[hybrid DFT (HSE06)] tetragonal Ru2SrSiP (100) surface (#107), film 6.2 angstroms in thickness: computed band gap = 0.00 eV
[DFT (PBEsol)] Rh4Ni5 (I4/mmm): C13 = 194.5 GPa, C33 = 334.8 GPa, C44 = 156.8 GPa, maximum local spin moment = 0.635 Bohr magnetons, isotropic Poisson ratio (VRH) = 0.295, longitudinal sound velocity v_l (polycrystalline) = 6.084 km s⁻¹